Simulation summary

Sb4Se2S3 (C2/c) by r2SCAN+D3(BJ) => average Sb-site bond length (3 nearest neighbors) 2.595 Å